Simulation summary

According to r2SCAN+rVV10, Br4CuNa (space group P2_1/c) has an E_f of -0.7 eV/atom.